Q: What does PET-OMAD-S (machine-learned potential) give for PtAu4Ag (Cmc21) (remark: without LO-TO splitting)?
A: The highest Γ-point phonon frequency is 165 cm⁻¹.